Simulation summary

Crystal	Space group	Case	Method	Remark	Result
In2Se	Cmcm, #63	lattice fixed to that of In2Te	optB86b-vdW	-	density of states within about 0.2 eV of the Fermi energy 0.329 states/eV per atom
InAl2BN4	P-42m, #111	+2.4% strain applied along the [001] axis	r2SCAN	-	strain energy Es 4.071 meV/atom; σ (uniaxial, tension positive) 5.592 GPa
Ag2CdGeS2Te2	C2, #5	-	SOGGA	doubtful: the gap is so narrow that the bands may be inverted	orientationally averaged effective hole mass (harmonic average) 0.324 m0
NaZn2GaO4	I-42m, #121	+2% equibiaxial strain in (110)	PBEsol	-	lowest optical-branch frequency at the BZ center (negative for an imaginary mode) 138.1 cm⁻¹; orientationally averaged electronic relative permittivity εr,∞ 4.080; direction-averaged n(0) 2.020
YZrC2	P4/mmm, #123	-	PBEsol	-	ΔEf -0.42 eV per atom
K3ClBr2	P-3m1, #164	-	MACE-MPA-0 (machine-learned potential)	-	average volume per atom 35.9 Å^3/atom
LaTiAlGe2	I-4m2, #119	-	r2SCAN	doubtful: the average over energy may be far from the value at the Fermi level itself, and can even change the other way	density of states within about 0.2 eV of the Fermi energy 0.654 states/eV per atom
MgHfPtZn	F-43m, #216	-0.75% equibiaxial strain in (001)	TM	-	density of states within about 0.2 eV of the Fermi energy 0.435 states/eV per atom; mean magnitude of the group velocity on the Fermi surface 4.211 10⁵ m/s; strain energy Es 0.665 meV/atom; average of the two in-plane principal stresses (tension taken as positive) -0.747 GPa
PtSe	R3m, #160	-	PBEsol	-	lowest optical-branch frequency at the BZ center (negative for an imaginary mode) 79.64 cm⁻¹
NaMg2AlS4	I-42m, #121	-2.4% equibiaxial strain in (100)	r2SCAN	-	unit cell dimension c 9.907 angstrom; mass density 2.126 g/cm^3; mean NN distance 2.350 angstrom; smallest first-neighbour distance of magnesium 2.444 angstrom; longest Mg–X distance (X = first-shell neighbor) 2.460 angstrom; strain component in the direction normal to (100) 2.487 %
In3Sb2	P-3m1, #164	-	r2SCAN	-	lowest optical-branch frequency at the BZ center (negative for an imaginary mode) 50.83 cm⁻¹
Hf5Ga2C3	R-3m, #166	-	optB88-vdW	-	density of states within about 0.2 eV of the Fermi energy 0.245 states/eV per atom
In3Al2P3As2	Imm2, #44	+1% equibiaxial strain in (001)	HSE06	-	computed lowest direct bandgap 1.573 eV; strain energy Es 1.573 meV/atom; average of the two in-plane principal stresses (tension taken as positive) 1.020 GPa
K2ThCu2S4	C2/m	-	PBEsol	-	lowest optical-branch frequency at the BZ center (negative for an imaginary mode) 72.58 cm⁻¹
K2MgSiS4	I-42m, #121	-	HSE06	-	computed lowest direct bandgap 4.890 eV
LiIn2BiS2	I-4m2	-	HSE06	-	computed electronic band gap 0.00 eV